PBEsol gives InGaAl2SbAs3 (space group Amm2) (remark: without LO-TO splitting) a highest optical phonon frequency at Γ of 350 1/cm.
As measured, TiO2 (rutile, P42/mnm) has a highest zone-centre phonon of 24.78 THz (B2g mode, Raman scattering). PBEsol predicts that baddeleyite-type titania (remark: without LO-TO splitting) has a highest optical phonon frequency at Γ of 778 1/cm.